First-principles data

Q: What does r²SCAN+rVV10 give for Fr2AgAsCl6 (space group Fm-3m) (+1.2% biaxial strain in the (001) plane)?
A: The volume is 28.6 Å³/atom.